hexagonal LuTa$_{7}$O$_{19}$ (space group P-6c2, #188) by r²SCAN => bulk elastic modulus 202 GPa
tetragonal LaRh$_{2}$AsP (space group P4/nmm, #129) by r²SCAN => occupation n_4s per As atom 1.5, mean energy of the filled arsenic 4s states measured from the Fermi level -11.89 eV, occupation n_4p per As atom 3.5, mean energy of the filled arsenic 4p states measured from the Fermi level -4.26 eV, occupation n_3p per P atom 3.5, mean energy of the filled phosphorus 3p states measured from the Fermi level -4.37 eV
Bi6ZnO8(SO4)2 (space group C2) by r²SCAN => E$_{g}$ (r2SCAN, no SOC) 3.48 eV
tetragonal HfTi$_{2}$Pt$_{4}$Sb$_{4}$ (space group I-42m, #121) by r²SCAN => bulk elastic modulus 131 GPa